Relaxed structures from a DFT study of S on P's site at the In core of the Lomer edge dislocation in InP (F-43m)

They can include metastable forms and reference structures, such as a clean host or a free molecule. Learned potentials proposed many of the starting structures, and made any amorphous part.

The defect in the dipole's cell (In280P279S, charge +1), relaxed in r2SCAN:
560
Lattice="20.6708 -20.9767 -2.0937 20.6722 20.9767 2.0832 0 0 16.707" pbc="T T T"
In 20.701 -18.76 -0.005
P 22.859 -17.258 -0.006
P 18.727 -17.207 -0.006
In 21.263 -12.773 -0.006
In 25.398 -12.805 -0.006
In 17.207 -12.641 -0.008
In 13.134 -12.451 -0.003
P 23.348 -11.263 -0.006
P 27.555 -11.349 -0.007
P 19.283 -11.199 -0.005
P 11.022 -11.097 0
P 15.227 -11.09 -0.008
In 8.929 -6.92 0.016
In 13.116 -6.92 0.014
In 17.204 -6.834 0.001
In 21.21 -6.741 -0.004
In 25.362 -6.737 -0.006
In 29.584 -6.652 -0.007
In 33.803 -6.653 -0.008
P 11.022 -5.569 0.007
P 6.921 -5.435 0.007
P 15.123 -5.435 0.006
P 19.134 -5.225 -0.004
P 23.242 -5.224 -0.005
P 27.418 -5.175 -0.007
P 35.969 -5.175 -0.009
P 31.694 -5.061 -0.008
In 9.651 -1.231 -0.009
In 12.393 -1.231 -0.008
In 1.563 -0.764 0.001
In 5.717 -0.841 0.003
In 16.327 -0.841 0
In 20.481 -0.764 -0.004
In 24.689 -0.734 -0.006
In 38.698 -0.734 -0.01
In 28.969 -0.648 -0.007
In 34.419 -0.647 -0.009
P 20.226 -20.205 2.084
In 23.124 -15.783 2.082
In 19.002 -15.74 2.082
P 25.283 -14.316 2.081
P 21.111 -14.248 2.082
P 17.116 -14.076 2.081
In 19.304 -9.756 2.085
In 23.369 -9.761 2.082
In 27.551 -9.799 2.081
In 11.022 -9.694 2.088
In 15.228 -9.696 2.087
P 8.918 -8.331 2.092
P 13.125 -8.331 2.091
P 17.278 -8.255 2.087
P 25.455 -8.256 2.082
P 21.319 -8.219 2.083
P 29.623 -8.207 2.081
In 11.022 -4.128 2.091
In 7.055 -4.01 2.094
In 14.989 -4.01 2.093
In 18.906 -3.762 2.085
In 23.021 -3.738 2.083
In 27.265 -3.662 2.082
In 36.123 -3.662 2.08
In 31.694 -3.51 2.081
P 9.072 -2.582 2.081
P 12.972 -2.583 2.081
P 5.249 -2.276 2.089
P 16.796 -2.276 2.086
P 20.887 -2.218 2.084
P 25.05 -2.205 2.083
P 38.337 -2.205 2.079
P 29.366 -2.115 2.082
P 34.022 -2.115 2.08
In 8.508 2.004 2.085
In 13.537 2.004 2.083
In 4.21 2.184 2.088
In 17.835 2.184 2.084
In 22.014 2.216 2.083
In 26.104 2.251 2.082
In 37.284 2.252 2.079
In 29.918 2.759 2.081
In 33.47 2.759 2.081
P 11.022 3.205 2.084
P 6.463 3.606 2.085
P 15.582 3.605 2.083
P 19.857 3.719 2.083
P 23.989 3.77 2.082
P 27.811 4.073 2.082
P 35.577 4.073 2.08
P 31.694 4.473 2.081
In 8.945 8.009 2.086
In 13.1 8.009 2.085
In 17.318 8.171 2.084
In 21.453 8.203 2.082
In 25.509 8.335 2.078
In 29.582 8.526 2.081
P 11.023 9.605 2.086
P 15.161 9.627 2.085
P 19.368 9.713 2.084
P 23.433 9.778 2.081
P 27.489 9.887 2.077
In 25.512 14.143 2.086
In 17.355 14.24 2.085
In 21.506 14.236 2.084
P 19.474 15.753 2.084
P 23.582 15.751 2.084
In 20.7 -18.759 4.171
P 22.858 -17.257 4.171
P 18.726 -17.204 4.172
In 21.266 -12.775 4.171
In 25.399 -12.806 4.17
In 17.213 -12.648 4.173
In 13.133 -12.448 4.174
P 23.351 -11.264 4.17
P 27.556 -11.35 4.169
P 19.286 -11.202 4.172
P 11.022 -11.097 4.174
P 15.235 -11.101 4.173
In 8.944 -6.916 4.175
In 13.1 -6.916 4.173
In 17.198 -6.83 4.173
In 21.209 -6.741 4.171
In 25.362 -6.736 4.17
In 29.584 -6.653 4.169
In 33.803 -6.653 4.168
P 11.022 -5.545 4.174
P 6.928 -5.435 4.175
P 15.117 -5.436 4.174
P 19.133 -5.226 4.172
P 23.242 -5.224 4.171
P 27.418 -5.175 4.17
P 35.969 -5.175 4.168
P 31.694 -5.061 4.169
In 9.653 -1.228 4.174
In 12.392 -1.228 4.174
In 1.562 -0.763 4.177
In 5.719 -0.841 4.176
In 16.325 -0.841 4.173
In 20.482 -0.763 4.172
In 24.689 -0.733 4.171
In 38.698 -0.733 4.167
In 28.969 -0.647 4.17
In 34.419 -0.647 4.168
P 7.936 0.612 4.174
P 14.108 0.612 4.173
P 3.749 0.74 4.176
P 18.295 0.74 4.172
P 22.489 0.772 4.171
P 26.702 0.831 4.171
P 36.685 0.832 4.168
P 30.578 1.378 4.17
P 32.81 1.379 4.169
In 11.022 4.803 4.173
In 6.657 5.099 4.175
In 15.388 5.099 4.173
In 19.592 5.194 4.171
In 23.714 5.236 4.169
In 27.696 5.507 4.169
In 35.692 5.508 4.168
In 31.694 5.827 4.168
P 8.921 6.441 4.174
P 13.123 6.441 4.173
P 17.432 6.66 4.172
P 21.605 6.728 4.171
P 25.6 6.901 4.167
P 29.589 7.137 4.169
P 33.799 7.138 4.168
In 11.023 11.168 4.174
In 15.165 11.178 4.173
In 19.347 11.215 4.172
In 23.412 11.221 4.171
In 27.488 11.28 4.172
P 17.261 12.72 4.173
P 25.438 12.722 4.172
P 13.093 12.77 4.173
P 21.397 12.757 4.172
In 19.695 17.239 4.172
In 23.81 17.215 4.173
P 21.829 18.759 4.172
P 20.226 -20.205 6.26
In 23.123 -15.783 6.26
In 19.002 -15.74 6.262
P 25.282 -14.314 6.259
P 21.11 -14.248 6.261
P 17.116 -14.075 6.265
In 19.304 -9.756 6.26
In 23.369 -9.761 6.258
In 27.551 -9.799 6.258
In 11.022 -9.694 6.261
In 15.228 -9.696 6.259
P 8.918 -8.331 6.257
P 13.125 -8.331 6.256
P 17.278 -8.254 6.259
P 25.455 -8.256 6.258
P 21.319 -8.219 6.259
P 29.623 -8.207 6.257
In 11.022 -4.128 6.257
In 7.055 -4.01 6.256
In 14.989 -4.01 6.255
In 18.906 -3.762 6.259
In 23.021 -3.738 6.259
In 27.265 -3.662 6.258
In 36.123 -3.663 6.256
In 31.694 -3.51 6.257
P 9.072 -2.582 6.266
P 12.972 -2.583 6.267
P 5.248 -2.276 6.263
P 16.796 -2.276 6.26
P 20.887 -2.218 6.26
P 25.05 -2.205 6.259
P 38.337 -2.205 6.255
P 29.366 -2.115 6.258
P 34.022 -2.115 6.256
In 8.508 2.004 6.264
In 13.537 2.004 6.262
In 4.21 2.185 6.264
In 17.835 2.185 6.26
In 22.016 2.218 6.259
In 26.104 2.253 6.259
In 37.284 2.253 6.256
In 29.918 2.76 6.257
In 33.47 2.761 6.257
P 11.022 3.205 6.263
P 6.462 3.606 6.265
P 15.582 3.606 6.263
P 19.857 3.72 6.26
P 23.989 3.772 6.26
P 27.811 4.075 6.258
P 35.577 4.075 6.257
P 31.694 4.475 6.257
In 8.945 8.009 6.262
In 13.1 8.009 6.261
In 17.316 8.17 6.26
In 21.45 8.202 6.26
In 25.503 8.328 6.258
In 29.583 8.528 6.258
P 11.023 9.605 6.262
P 15.16 9.627 6.261
P 19.365 9.712 6.26
P 23.43 9.774 6.259
P 27.481 9.876 6.258
In 25.518 14.146 6.259
In 17.355 14.24 6.261
In 21.507 14.236 6.26
P 19.474 15.753 6.26
P 23.583 15.75 6.259
In 20.701 -18.76 8.348
P 22.858 -17.258 8.348
P 18.727 -17.206 8.349
In 21.263 -12.773 8.349
In 25.398 -12.804 8.347
P 23.348 -11.263 8.348
P 27.555 -11.349 8.346
P 11.022 -11.097 8.349
In 8.928 -6.92 8.334
In 13.116 -6.92 8.333
In 17.204 -6.834 8.346
In 21.209 -6.741 8.347
In 25.362 -6.737 8.347
In 29.584 -6.653 8.346
In 33.803 -6.653 8.345
P 11.022 -5.57 8.34
P 6.92 -5.434 8.342
P 15.124 -5.435 8.342
P 19.134 -5.225 8.347
P 23.242 -5.224 8.348
P 27.418 -5.175 8.346
P 35.969 -5.175 8.345
P 31.694 -5.061 8.345
In 5.717 -0.841 8.348
In 16.327 -0.841 8.345
In 20.482 -0.763 8.347
In 24.689 -0.733 8.347
In 38.698 -0.733 8.343
In 28.969 -0.647 8.346
In 34.419 -0.647 8.345
P 18.295 0.741 8.348
P 22.489 0.772 8.348
P 26.702 0.831 8.347
P 36.686 0.831 8.343
P 30.578 1.378 8.345
P 32.81 1.379 8.345
In 11.022 4.806 8.35
In 15.389 5.103 8.349
In 19.592 5.194 8.349
In 23.714 5.236 8.35
In 27.696 5.507 8.347
In 35.692 5.508 8.345
In 31.694 5.827 8.346
P 17.434 6.663 8.349
P 21.605 6.728 8.349
P 29.589 7.137 8.346
P 33.799 7.138 8.345
In 15.165 11.178 8.349
In 19.347 11.215 8.348
In 23.412 11.221 8.346
In 27.488 11.28 8.345
P 17.261 12.72 8.349
P 25.438 12.722 8.345
P 21.397 12.757 8.348
In 19.695 17.239 8.348
In 23.81 17.215 8.346
P 21.829 18.759 8.348
In 17.207 -12.641 8.353
In 13.133 -12.45 8.35
P 19.282 -11.199 8.35
P 15.227 -11.09 8.355
In 9.651 -1.23 8.356
In 12.393 -1.23 8.356
In 1.562 -0.763 8.352
P 7.937 0.61 8.356
P 14.107 0.61 8.355
P 3.749 0.741 8.353
In 6.656 5.103 8.351
P 8.921 6.442 8.351
P 13.124 6.442 8.35
P 25.6 6.901 8.35
In 11.023 11.168 8.35
P 13.093 12.77 8.35
P 20.227 -20.205 10.437
In 23.123 -15.783 10.436
In 19.002 -15.741 10.437
P 25.281 -14.313 10.435
P 21.11 -14.248 10.437
P 17.115 -14.077 10.439
In 19.299 -9.754 10.438
In 23.366 -9.76 10.436
In 27.55 -9.798 10.435
In 11.021 -9.711 10.441
In 15.219 -9.688 10.443
P 8.938 -8.314 10.434
P 13.105 -8.314 10.433
P 25.452 -8.256 10.435
P 17.271 -8.25 10.438
P 21.315 -8.218 10.437
P 29.622 -8.207 10.434
In 11.022 -4.094 10.354
In 7.04 -4.013 10.421
In 15.004 -4.014 10.42
In 18.908 -3.762 10.434
In 23.021 -3.738 10.436
In 27.265 -3.663 10.435
In 36.123 -3.663 10.433
In 31.694 -3.511 10.434
P 5.245 -2.273 10.439
P 16.798 -2.273 10.436
P 20.887 -2.217 10.436
P 25.05 -2.205 10.436
P 38.337 -2.205 10.432
P 29.366 -2.115 10.434
P 34.022 -2.115 10.433
In 8.507 2.013 10.439
In 13.537 2.013 10.438
In 4.21 2.185 10.441
In 17.835 2.184 10.437
In 22.015 2.216 10.436
In 26.104 2.251 10.436
In 37.284 2.252 10.432
In 29.917 2.759 10.434
In 33.47 2.759 10.434
P 11.022 3.209 10.439
P 6.46 3.61 10.44
P 15.585 3.61 10.438
P 19.857 3.719 10.437
P 23.989 3.77 10.437
P 27.811 4.073 10.434
P 35.577 4.073 10.433
P 31.694 4.473 10.433
In 8.945 8.01 10.439
In 13.1 8.01 10.438
In 17.318 8.172 10.438
In 21.453 8.204 10.437
In 25.509 8.335 10.439
In 29.582 8.526 10.434
P 11.023 9.606 10.439
P 15.161 9.628 10.438
P 19.368 9.713 10.438
P 23.433 9.778 10.437
P 27.489 9.886 10.44
In 25.512 14.143 10.431
In 17.355 14.24 10.438
In 21.506 14.235 10.436
P 19.474 15.753 10.437
P 23.582 15.751 10.435
P 9.062 -2.592 10.459
P 12.982 -2.592 10.459
In 20.701 -18.76 12.525
P 22.858 -17.258 12.524
P 18.727 -17.207 12.525
In 21.263 -12.773 12.525
In 25.397 -12.804 12.524
In 17.209 -12.644 12.526
In 13.136 -12.457 12.527
P 23.348 -11.263 12.524
P 27.555 -11.349 12.523
P 19.282 -11.2 12.526
P 11.022 -11.106 12.528
P 15.228 -11.094 12.527
In 8.879 -6.949 12.528
In 13.164 -6.949 12.527
In 17.194 -6.832 12.527
In 21.203 -6.74 12.525
In 25.359 -6.736 12.524
In 29.583 -6.653 12.523
In 33.804 -6.653 12.522
S 11.022 -5.548 12.527
P 6.929 -5.409 12.528
P 15.115 -5.41 12.527
P 19.124 -5.224 12.525
P 23.237 -5.224 12.524
P 27.416 -5.175 12.523
P 35.971 -5.176 12.521
P 31.694 -5.061 12.522
In 9.655 -1.211 12.528
In 12.39 -1.212 12.528
In 1.562 -0.764 12.53
In 5.717 -0.842 12.529
In 16.326 -0.842 12.526
In 20.482 -0.764 12.525
In 24.689 -0.734 12.524
In 38.698 -0.734 12.521
In 28.969 -0.648 12.523
In 34.419 -0.647 12.522
P 7.933 0.617 12.528
P 14.111 0.617 12.526
P 3.749 0.739 12.53
P 18.294 0.739 12.525
P 22.488 0.771 12.525
P 26.702 0.83 12.524
P 36.685 0.831 12.521
P 30.578 1.378 12.522
P 32.81 1.378 12.522
In 11.022 4.808 12.527
In 6.655 5.105 12.529
In 15.39 5.105 12.526
In 19.593 5.194 12.525
In 23.714 5.235 12.525
In 27.695 5.505 12.523
In 35.692 5.505 12.522
In 31.694 5.823 12.522
P 8.921 6.443 12.528
P 13.124 6.443 12.527
P 17.435 6.664 12.526
P 21.606 6.728 12.525
P 25.6 6.899 12.525
P 29.589 7.134 12.522
P 33.799 7.135 12.521
In 11.023 11.169 12.527
In 15.167 11.178 12.527
In 19.351 11.216 12.526
In 23.417 11.223 12.525
In 27.497 11.288 12.527
P 17.264 12.72 12.526
P 25.445 12.727 12.523
P 13.094 12.77 12.527
P 21.401 12.758 12.525
In 19.695 17.238 12.525
In 23.808 17.214 12.522
P 21.829 18.76 12.524
P 20.227 -20.206 14.614
In 23.123 -15.783 14.613
In 19.002 -15.741 14.613
P 25.281 -14.314 14.612
P 21.11 -14.248 14.613
P 17.115 -14.077 14.614
In 19.299 -9.754 14.614
In 23.366 -9.761 14.613
In 27.55 -9.798 14.612
In 11.022 -9.711 14.615
In 15.219 -9.688 14.611
P 8.938 -8.314 14.622
P 13.106 -8.314 14.621
P 25.453 -8.256 14.612
P 17.271 -8.25 14.615
P 21.315 -8.218 14.613
P 29.622 -8.207 14.611
In 7.04 -4.014 14.636
In 15.004 -4.015 14.635
In 18.908 -3.762 14.616
In 23.021 -3.738 14.613
In 27.265 -3.663 14.612
In 36.123 -3.663 14.61
In 31.694 -3.511 14.611
P 9.061 -2.592 14.596
P 12.982 -2.593 14.596
P 5.245 -2.273 14.619
P 16.798 -2.273 14.616
P 20.887 -2.217 14.614
P 25.05 -2.205 14.612
P 38.337 -2.205 14.609
P 29.366 -2.115 14.611
P 34.022 -2.115 14.61
In 8.507 2.013 14.616
In 13.538 2.013 14.615
In 4.21 2.184 14.618
In 17.835 2.185 14.614
In 22.015 2.216 14.613
In 26.104 2.251 14.613
In 37.284 2.251 14.609
In 29.918 2.758 14.611
In 33.47 2.758 14.611
P 11.022 3.209 14.615
P 6.46 3.61 14.617
P 15.585 3.61 14.614
P 19.857 3.719 14.614
P 23.989 3.77 14.613
P 27.811 4.072 14.611
P 35.576 4.072 14.61
P 31.694 4.472 14.611
In 8.945 8.01 14.617
In 13.1 8.01 14.616
In 17.318 8.172 14.615
In 21.453 8.203 14.613
In 25.507 8.332 14.612
In 29.58 8.519 14.611
P 11.023 9.606 14.616
P 15.161 9.628 14.615
P 19.368 9.713 14.614
P 23.434 9.777 14.612
P 27.488 9.882 14.612
In 25.522 14.145 14.612
In 17.358 14.24 14.615
In 21.513 14.236 14.613
P 19.479 15.753 14.614
P 23.592 15.753 14.613
In 11.022 -4.094 14.7
P 7.937 0.609 16.699
P 14.107 0.61 16.697
P 3.749 0.74 16.707
P 18.295 0.74 16.702
P 22.488 0.771 16.701
P 26.702 0.83 16.701
P 36.685 0.831 16.697
P 30.578 1.378 16.7
P 32.81 1.378 16.699
In 11.022 4.806 16.705
In 6.655 5.103 16.706
In 15.389 5.103 16.704
In 19.593 5.194 16.702
In 23.714 5.235 16.701
In 27.695 5.505 16.7
In 35.692 5.505 16.699
In 31.694 5.823 16.699
P 8.921 6.442 16.705
P 13.124 6.442 16.704
P 17.434 6.663 16.703
P 21.606 6.728 16.701
P 25.6 6.899 16.699
P 29.589 7.134 16.701
P 33.799 7.134 16.7
In 11.023 11.169 16.705
In 15.167 11.178 16.704
In 19.351 11.216 16.703
In 23.417 11.223 16.7
In 27.497 11.288 16.696
P 17.264 12.72 16.703
P 25.445 12.727 16.701
P 13.094 12.77 16.704
P 21.401 12.758 16.702
In 19.695 17.238 16.703
In 23.808 17.214 16.704
P 21.829 18.759 16.702
